Simulation summary

1. wurtzite ZnSe (P63mc): RPA@r2SCAN energy difference ΔE vs. the rock salt (B1) structure -302.4 meV per atom
2. wurtzite HgSe (P63mc): HSE12 (remark: doubtful: it includes the strain energy of another functional's geometry) energy difference ΔE vs. the rock salt (B1) structure -234.5 meV per atom
3. BiTe (F-43m): HSE12 (remark: doubtful: it includes the strain energy of another functional's geometry) energy difference ΔE vs. the rock salt (B1) structure 320.0 meV per atom
4. B3 TiC: WC energy difference ΔE vs. the rock salt (B1) structure 757.6 meV per atom
5. ScSb (P63/mmc), started as NiAs type: RPA@r2SCAN energy difference ΔE vs. the rock salt (B1) structure -19.54 meV per atom
6. NbC (F-43m): TPSS (remark: doubtful: it includes the strain energy of another functional's geometry) energy difference ΔE vs. the rock salt (B1) structure 655.1 meV per atom
7. LiCl (Pm-3m): PBEsol energy difference ΔE vs. the rock salt (B1) structure 269.1 meV per atom